First-principles data

In₂TeS₂ (I4₁md) / HSE06 hybrid DFT / calculated Eg (direct) 2.51 eV
Ir₃Sn₇ (Im3̄m), element: Sn / r2SCAN, calibrated / tin-119 chemical isomer shift 1.92 mm/s
Fe₉Pb₂Ge₇ (P6/mmm) / r2SCAN with spin-orbit coupling in second variation / μ_orb of the most magnetic atom (r2SCAN) 0.045 Bohr magnetons
A15 V₃Ir(110) surface / r2SCAN meta-GGA / work function φ 4.13 eV
B2 CoAl, double counting: fixed, bands: r2scan, kelvin: 600 / r2SCAN+DMFT at 600 K with a fixed double counting, paramagnetic / DMFT gap in the paramagnetic phase 0.0 eV / correlation-induced mass enhancement calculated with DMFT 1.37 / Sommerfeld coefficient γ per formula unit from DMFT 1.8 mJ/(mol K²) / long-time μ_loc (DMFT) 0.13 Bohr magnetons / instantaneous local moment from dynamical mean-field theory 1.282 Bohr magnetons; vs measured: CoAl (Pm-3m): band gap = 0 eV (metallic, no gap)
AlTeI (Pnnm) / r2SCAN meta-GGA / ΔHf -0.68 eV per atom
MgSO₄ (Pnma) / r2SCAN meta-GGA / static dielectric constant κ 8.0; vs measured: MgSO4 (phase not stated): static permittivity = 8.2 (at 1.6 MHz)
Ca3Si8P14 (P21/c) / diffusion Monte Carlo on cohesion (with LDA's fixed nodes, against r2SCAN) / cohesive energy correction ΔE_coh from diffusion quantum Monte Carlo -0.08 eV per atom